First-principles data

r²SCAN+rVV10 run on AgVP2Se6 (space group No. 1) finished: energy barrier for interlayer sliding = 1.81 meV Å⁻²
r2SCAN meta-GGA run on AlGeTe3 (space group No. 162) finished: mean atomic volume = 31.3 Å3/atom
the study of doping limits (r²SCAN+rVV10, against HSE06's band edges) run on Hg2ZnTe3 (space group No. 9) finished: CBM energy minus n-type Fermi-level pinning energy = -0.21 eV, p-type doping limit relative to the valence band maximum = -0.48 eV
r2SCAN meta-GGA run on La2Ir3Al (space group R-3m) finished: mean atomic volume = 19.2 Å3/atom
r²SCANh run on monoclinic Gd2MoO6 finished: ΔHf = -3.14 eV per atom
r2SCAN meta-GGA run on Lu2MgNi9 (space group No. 160) finished: K0 = 156 GPa
r2SCAN meta-GGA run on DyPdSn (space group Pnma) finished: shear modulus of elasticity = 41 GPa, Young modulus = 109 GPa
HSE06 hybrid DFT run on Cs2Sn3I8 (space group No. 12) finished: theoretical smallest direct band-gap energy Eg,dir = 2.94 eV, theoretical band gap in the presence of spin-orbit coupling = 2.72 eV, mass density = 3.97 g/cm^3, E_hull (compound itself excluded from the hull) = 14 meV/atom